First-principles data

[rev-vdW-DF2//r2SCAN+rVV10] fluorinated β-Ga2O3(010), with 11.6 F per nm², ligand transfer F* + TiCl4 → Cl* + TiFCl3, which hands Cl to a top Ga atom (originally bonded to 3 F and 2 O; already with 1 Cl in place of as many F), 1.37 nm² cell (remark: not checked against measurements; the surface is metastable, as it has a lower form): energy of the most strongly bound state found relative to the separated reactants = -1.56 eV
[r2SCAN on HSE06 geometries] Si2N2O [Cmc21], Cr on Si's site, charge 0, spin 1, about C1 symmetry, nucleus: Si with 1 O at 1.62 Å and 3 N at 1.71 to 1.73 Å, 2.98 Å from the atom with the most spin, mean of 3 alike: net spin within the atom's Voronoi cell = 0.009 electrons